DFT results

compound; case; method; remark; result
monoclinic HfO2(-111) after fluorination to a coverage of 18.3 F/nm²; one impact of a neutral 25 eV He atom, normal-incidence trajectory, lateral offset 1.14 Å from F (1.0 Å above top) and 1.30 Å from Hf (0.5 Å below top), T = 0 K; r²SCAN; "not checked against measurements; the slab is thin for this impact; one trajectory, not a mean"; net reaction energy of the He impact, relaxed slab with He and all ejecta at rest, against the untouched slab and free projectile 1.79 eV
clean Si(100) surface with the p(2×2) buckled-dimer reconstruction; one impact of a neutral 50 eV Ar atom, incident at 30° from the normal, on a line that passes 0.69 Å from Si at the top and 1.27 Å from Si 1.4 Å below the top, slab at 0 K; r²SCAN; "not checked against measurements; not converged with the k-mesh; one trajectory, not a mean"; net energy change of the relaxed slab plus any departed species at rest, relative to the pristine slab and the free projectile 9.08 eV